gaseous MoI5⁻, triplet, anion of: molybdenum pentaiodide by PBE0-D3(BJ)//ωB97X-D3(BJ) (remark: the singlet is spin-contaminated, so the true gap is probably about twice this) -> ΔE_elec(singlet − triplet) 0.36 eV
tetragonal (P42/nmc) ZrO2 with Al on 12.5% of the cation sites and compensating vacancies on 3.12% of the O sites, with the dopants filling adjacent cation planes in turn, normal to the polar phase's a axis, no external stress, supercell composition Zr28Al4O62 by GGA-PBEsol (remark: not checked against measurements) -> shortest edge length of the pseudo-cubic unit cell 5.044 Å, intermediate pseudo-cubic cell parameter 5.061 Å, length of the longest pseudocubic cell edge 5.160 Å
free-standing (101) slab of polar orthorhombic (Pca21) HfO2 with 10 cation layers, bare slab, polar direction along c by r2SCAN+rVV10 (remark: not checked against measurements) -> total energy of the corresponding bulk phase relative to the bulk m-phase (P21/c) 44.8 meV per cation
cubic Mo in Im-3m, #229, P interstitial, ground-state configuration, P adjacent to 6 Mo by r²SCAN (remark: rough, from a coarse k-mesh) -> relaxation volume 19.0 Å^3
hexafluorobutadiene adsorbed on bare amorphous InGaZnO4, molecular adsorption, coverage 0.86 nm⁻² by rev-vdW-DF2//r2SCAN+rVV10 (remark: not checked against measurements; one small patch, and a learned potential made the glass; a bond of the surface opens) -> adsorbate binding energy Eb (more negative = stronger binding) -2.63 eV
In2O3 (Ia-3) with La on 3.12% of the In sites (9.5×10²⁰ cm⁻³), periodic array of neutral dopants, site beside 6 O, at the undoped r2SCAN lattice, site symmetry 2, no spin-orbit coupling by r²SCAN (remark: not checked against measurements; another form is close in energy, and other methods may prefer it) -> dopant-induced energy shift of the lowest-lying state split from the valence-band edge -0.078 eV, share of the valence-band-edge spectral weight in the lowest split level 12 %, dopant-induced energy shift of the second-lowest-lying state split from the valence-band edge -0.007 eV, VBM spectral weight (second split component from the bottom) 83 %
amorphous Si3N4 surface with 4.3 NH2 nm⁻² and 4.3 NH nm⁻², reaction N-H* + HfCl4 → N-HfCl3* + HCl at a full inhibitor layer of butyltrihydroxysilane (bound by Si(nBu)(OH)3 + NH2* → SiC4H11O3* + NH3; 3.4 per nm²), less one molecule per cell,, 1.16 nm² of surface per supercell by rev-vdW-DF2//r2SCAN+rVV10 (remark: not checked against measurements; its edge-sharing tetrahedra may be unusually reactive; one patch of a glass that a learned potential made; the reference layer relaxed to a lower form; the separated products may be too high; the slab has a lower form) -> energy of the separated products relative to the separated reactants 0.76 eV
alpha-quartz SiO2 in P3221, As on Si's site next to F on O's site, charge +1, spin 1/2, about C1 symmetry by DD-PBE0 on HSE06 geometries (remark: this charge is never the stable one) -> net spin magnetization summed over all As sites 0.43 electrons, net spin magnetization summed over all F sites 0.00 electrons, net spin magnetization summed over all O sites 0.57 electrons, net spin magnetization summed over all Si sites 0.00 electrons
adsorbed SiH(CH3)3 on Cu(111) by detailed balance with unit sticking on rev-vdW-DF2 (remark: this method missed its lab check on binding energies) -> log10 k_des (s⁻¹) at 200 °C 10.0, log10 k_des (s⁻¹) at 300 °C 10.9, log10 k_des (s⁻¹) at 400 °C 11.4
3C-SiC in F-43m, #216, La-for-Si substitution by r²SCAN (remark: this charge state isn't settled) -> Bader charge on La for defect charge state q = +2 1.66 e, Bader charge on La for defect charge state q = +1 1.61 e
aqueous conversion of [In(C2O4)(OH)(H2O)3] (octahedral, singlet, ligand bound by 2 carboxyl O) to [In(C2O4)(OH)(H2O)2] (trigonal bipyramidal, singlet, ligand bound by 2 carboxyl O), balanced by liquid water; ligand, in any protonation state: oxalate by PBE0-D3(BJ)/SMD//B3LYP-D4 with no outer waters (remark: not checked against measurements) -> standard free energy change ΔG° at 25 °C 16.0 kJ/mol
a single Ru adatom on bare AlN(10-10) by GGA-PBEsol (remark: the same calculation in r2SCAN+rVV10 missed its lab check on metal adatoms; functionals disagree on its spin) -> Eb of the adatom relative to the free atom (negative = bound) -3.997 eV